Within hybrid DFT (HSE06), TlAlNAs (R3m, #160) is found to have a formation energy from the elements of 0.05 eV per atom.